Calculated properties

Compound & Space group & Case & Functional & Result \\
\hline
B3NP2 & P3m1, No. 156 & - & GFN1-xTB (tight binding) & min. optical phonon freq. at Γ (imag. as negative) 124.7 1/cm \\
B2NAs & P3m1, No. 156 & on the lattice of B2NP & rev-vdW-DF2 & density of states within about 0.2 eV of the Fermi energy 0.211 states/eV per atom \\